Calculated properties

## Nb-V-Tl compound Nb3V2Tl (Cmmm)
r²SCAN-L results
remark: doubtful: it includes the strain energy of another functional's geometry
ΔE_mix vs. Cmmm V5Tl and Cmmm Nb5Tl: 67.58 meV/atom